DFT results

spinel magnesium orthosilicate by WC → lowest zone-centre optic mode frequency (negative when imaginary) 198.3 cm^-1
ordered In₀.₅Sc₀.₅N in P3m1 by PET-OMat-S (machine-learned potential) → elastic constant C44 48.80 GPa